{"compound": "reaction CCHCHCCHC* → CHCCHCHC* + C* on Rh(111) precovered with 4.0 CO per nm²", "system": "surface cell area 1.01 nm²", "method": "harmonic transition-state theory on RPBE//rev-vdW-DF2", "log10 of the forward rate constant in s⁻¹ (200 °C)": 0.8, "log10 of the forward rate constant in s⁻¹ (300 °C)": 3.0, "log10 of the forward rate constant in s⁻¹ (400 °C)": 4.6, "log10 of the backward rate constant in s⁻¹ (300 °C, per site at unit coverages)": 2.6}
{"compound": "ligand-exchange pathway from MoCl5 + SiH2I2 to MoCl4I + SiH2ClI in the gas phase", "method": "CCSD(T)//ωB97X-D3(BJ)", "remark": "not checked against measurements", "reaction enthalpy at 298 K [kJ/mol]": -30.7}
{"compound": "amorphous In-Zn oxide (In:Zn = 1:5)", "system": "Zn atom (bonded to 4 O; 3.67 Å from the defect) at an O vacancy holding one H (charge +1; as H on metal; the missing O was bonded to 4 Zn; nearest metals Zn at 2.0 Å, Zn at 2.1 Å, Zn at 2.2 Å, Zn at 2.6 Å and Zn at 3.6 Å)", "method": "LAK on r2SCAN geometries", "remark": "such values missed their lab check; a learned potential made the glass; includes a lasting rearrangement of the glass; the sign means little, as η is near 1", "quadrupole coupling C_Q of ⁶⁷Zn [MHz]": 19.1}
{"compound": "intermediate in the aqueous oxidation of the Si-Si bond of Si(OH)3-SiH3 (a cluster model of silicon) by H2O2 with NH3", "system": "3 further explicit waters, etchant at 1 mol/L, its parts already together, multistep oxidation; at this point: adduct", "method": "B3LYP-D4/C-PCM", "Si-Si distance (bond to the leaving group) [Å]": 2.374}
{"compound": "gaseous SiH2(OtBu)", "system": "name: (tert-butoxo)dihydridosilicon", "method": "ωB97M-V//ωB97X-D3(BJ)", "remark": "not checked against measurements", "vertical ionization energy [eV]": 7.60, "adiabatic ionization energy [eV]": 6.54, "vertical electron affinity [eV]": 0.52, "adiabatic electron affinity [eV]": 1.32, "anion vertical detachment energy [eV]": 1.96}
{"compound": "second intermediate in the aqueous cleavage of the Si-O bond of Si(OH)3-OTi(OH)3 (a cluster model of a silicate of Ti) by HF", "system": "3 further explicit waters, etchant at 1 mol/L, associative path; at this point: adduct", "method": "ωB97M-V/SMD//B3LYP-D4", "Si-O Wiberg bond order (bond to the leaving group)": 0.41, "intrinsic atomic orbital charge on the central Si [e]": 1.92, "intrinsic atomic orbital charge on the leaving O [e]": -0.80, "Si-F Wiberg bond order (new bond)": 0.50}
{"compound": "bare wurtzite ZnO(10-10)", "system": "ligand transfer O* + COCl2 → O-COCl* + Cl*, which hands Cl to a top Zn atom (originally bonded to 3 O), 1.34 nm² cell", "method": "rev-vdW-DF2//r2SCAN+rVV10", "remark": "not checked against measurements", "activation barrier (from the adsorbed state) [eV]": 0.05, "transition-state energy (relative to the separated reactants) [eV]": -0.58, "reverse barrier [eV]": 2.14, "overall barrier (largest rise from any state to a later one) [eV]": 0.05}
{"compound": "O-vacancy defect near the interface of an amorphous Al2O3 film on amorphous InGaZnO4", "system": "at a depth of 3.2 Å in amorphous Al2O3 from interface 1, 4-fold coordinated by Al", "method": "HSE06", "remark": "one site in one model; one charge is only metastable; the defect moves or rebonds away from this site; a lower structure may be missing; this method missed its lab check", "transition level above valence band of amorphous InGaZnO4 (+2/+1) [eV]": 4.26, "transition level below conduction band of amorphous InGaZnO4 (+2/+1) [eV]": -1.64, "transition level above valence band of amorphous Al2O3 (+2/+1) [eV]": 3.99, "transition level below conduction band of amorphous Al2O3 (+2/+1) [eV]": 1.45, "transition level above valence band of amorphous InGaZnO4 (+2/0) [eV]": 3.86, "transition level below conduction band of amorphous InGaZnO4 (+2/0) [eV]": -1.23}